crystal  space group  case  theory  principal component of A(¹⁴N) with the smallest absolute value [MHz]  intermediate-magnitude principal value of the ¹⁴N hyperfine tensor [MHz]  largest-magnitude principal value of the ¹⁴N hyperfine tensor [MHz]  core-polarization contribution to the ¹⁴N isotropic hyperfine coupling constant [MHz]
wurtzite AlN  P63mc  Ir on Al's site, charge -2, spin 1, about C3v symmetry, nucleus: N with 3 Al at 1.84 Å and 1 Ir at 2.03 Å, 2.03 Å from the atom with the most spin  HSE06  -2.91  3.22  3.22  -2.75